First-principles data

Q: What does r2SCAN molecular dynamics give for the recoil ejection of ZnBr from the surface of a-InGaZnO₄ with each replaced O exchanged for 2 Br, 0.9 per nm², starting from the bare surface (kick along the outward normal to the group ZnBr as a whole with ligands that it shared with its neighbours, which has 2 Zn-O, 1 Zn-Br and 1 Br-Zn bonds to the surface and whose Zn lies 1.53 Å below the highest atom, 1.16 nm² cell at 0 K, one trajectory after a recoil of 12.58 eV) (remark: a learned potential made the glass)?
A: The magnetization integrated over the atomic spheres of the ZnBr at 14.11 fs is 0.00 μ_B, the magnetization integrated over the atomic spheres of the ZnBr at 25.51 fs is 0.00 μ_B, the magnetization integrated over the atomic spheres of the ZnBr at 39.84 fs is 0.00 μ_B, the magnetization integrated over the atomic spheres of the ZnBr at 55.27 fs is 0.00 μ_B, the magnetization integrated over the atomic spheres of the ZnBr at 71.54 fs is 0.00 μ_B and the magnetization integrated over the atomic spheres of the ZnBr at 88.47 fs is 0.00 μ_B.